Simulation summary

rhombohedral TiSn$_3$S$_7$Se (No. 160)
functional: r2SCAN
mean electron mass: 0.56 electron masses

tetragonal Ga$_2$Se$_2$Te (No. 109), +1.5% biaxial strain in the (001) plane
functional: PBEsol
mean electron mass: 0.37 electron masses

tetragonal strontium trisulfide (SrS$_3$) (No. 113)
functional: AM05
mean electron mass: 0.53 electron masses

tetragonal Li$_{10}$SiP$_2$Se$_{12}$ (No. 105)
functional: r2SCAN
mean electron mass: 0.48 electron masses